Calculated properties

We ran r²SCAN+rVV10//rev-vdW-DF2 on splitting of Hf(CH₃O)* into Hf* and CH₃O* on Si-terminated HfSi(210), indexed with b < c < a (remark: this method puts whole depositions too far uphill) and found that its reaction energy at infinite separation of the adsorbed species is 1.16 eV.

We ran r²SCAN with a full core hole on an O atom (neighbours In at 2.08 Å (which has 5 O), In at 2.15 Å (5 O), In at 2.15 Å (5 O), In at 2.42 Å (6 O)) in non-crystalline In-Ga oxide of metal composition In:Ga = 2:1 (non-defective cell, melt-quench realization 1, spectrum broadened by 1 eV, photon energies calibrated using the experimental ZnO peak) (remark: not checked against measurements; a learned potential made the glass) and found that its O K-edge absorption cross section at the 1st of 3 peaks is 1.27 Mb, its X-ray absorption cross-section σ at the 2nd of 3 O K-edge peaks is 0.72 Mb and its photoabsorption cross-section σ at the 3rd of 3 O K-edge peaks is 0.39 Mb.